At the DFT (PBEsol) level, TaMo₅ (space group C2/m) shows a density ρ of 11.68 g/cm3, a formation energy with respect to competing phases of 2 meV/atom and a density of states at the Fermi level of 0.51 per eV per atom.
According to DFT (r2SCAN), Nb₃VC₄ (space group Cmmm) has a density ρ of 7.27 g/cm3, a formation energy with respect to competing phases of 62 meV/atom, an atomization energy per atom of 7.38 eV atom⁻¹ and a density of states at the Fermi level of 0.36 per eV per atom.
At the DFT (r2SCAN) level, CaY₂O₄ (space group Fd3̄m) shows a density ρ of 4.23 g/cm3, a formation energy with respect to competing phases of 57 meV/atom and an atomization energy per atom of 6.73 eV atom⁻¹.
As measured, BaTiO3 (P4mm) has a density of 6 g/cm³ (perovskite, approximate). At the DFT (r2SCAN) level, tetragonal BaTiO₃ shows a density ρ of 5.97 g/cm3, a formation energy with respect to competing phases of -38 meV/atom and an atomization energy per atom of 6.44 eV atom⁻¹.
According to DFT (r2SCAN), RaNb₂O₆ (space group P2₁/c) has a density ρ of 6.52 g/cm3, a formation energy with respect to competing phases of -67 meV/atom and an atomization energy per atom of 6.57 eV atom⁻¹.
According to DFT (r2SCAN), Lu7Y8CoO16(O2)8 (space group Cm) has a density ρ of 7.04 g/cm3, a formation energy with respect to competing phases of 66 meV/atom and an atomization energy per atom of 6.35 eV atom⁻¹.
At the hybrid DFT (HSE06) level, Y₂IrGe₂ (space group C2/m) shows a density ρ of 8.30 g/cm3 and a formation energy with respect to competing phases of -13 meV/atom.
At the r2SCAN+rVV10 level, Mg₄Al (space group Immm) shows a density ρ of 1.96 g/cm3, a formation energy with respect to competing phases of 34 meV/atom, an atomization energy per atom of 2.18 eV atom⁻¹ and a density of states at the Fermi level of 0.36 per eV per atom.
According to DFT-LDA, Ni₆InSi (space group P4/mmm) has a density ρ of 9.29 g/cm3, a formation energy with respect to competing phases of 23 meV/atom and a density of states at the Fermi level of 1.00 per eV per atom.
Measurements on K2NaAlP2 (phase not stated) find a density of 2.1 g/cm³ (orthorhombic, X-ray density). At the r2SCAN+rVV10 level, K₂NaAlP₂ (space group Ibam) shows a density ρ of 2.13 g/cm3, a formation energy with respect to competing phases of -67 meV/atom and an atomization energy per atom of 3.02 eV atom⁻¹.
According to DFT (r2SCAN), Fe₄CoGe₂ (space group R3̄m) has a density ρ of 8.36 g/cm3, a formation energy with respect to competing phases of 100 meV/atom, an atomization energy per atom of 4.46 eV atom⁻¹ and a density of states at the Fermi level of 0.53 per eV per atom.
At the DFT (r2SCAN) level, InCrO₃ (space group R3c) shows a density ρ of 6.50 g/cm3, a formation energy with respect to competing phases of 50 meV/atom and an atomization energy per atom of 4.97 eV atom⁻¹.